With r2SCAN meta-GGA, we obtain for a Ga atom (bonded to 4 O; 2.43 Å from the defect) at an O vacancy (charge +2; the missing O was bonded to 1 In, 1 Ga and 1 Zn; nearest metals In at 2.2 Å, Ga at 2.4 Å, Zn at 2.7 Å, Zn at 2.8 Å and In at 3.2 Å) in amorphous InGaZnO4 (remark: not checked against measurements; a learned potential made the glass; without the cell's charged background, about 0.2 eV higher per unit of positive charge; with the core hole its sign may differ) a Ga 1s binding energy shift in the initial-state approximation, relative to the Ga mean in the pristine film of 0.25 eV and a ΔEB(Ga 1s, initial state) with respect to the same site in the defect-free cell of 0.46 eV.

With r2SCAN on r2SCAN+rVV10 geometries, we obtain for a Hf atom (bonded to O and 11 C, and to O of the surface) of intact adsorbed Hf(MeCp)2Me(OMe) on dried a-SiO2 with strained, exposed Si atoms and 1.4 free OH groups per nm² (surface coverage 0.69 nm⁻²) (remark: one small patch, and a learned potential made the glass; the surface is metastable, as it has a lower form) a Bader effective charge of hafnium in the ground state of 2.20 e, a final-state Bader charge of Hf, including the core-hole charge of 2.08 e and an adsorbate's uptake of Bader electrons in response to core ionisation (overstates the charge transfer) of 0.12.